r2SCAN meta-GGA gives NbOCl2 (C2) an electronic permittivity by r2SCAN of 4.85.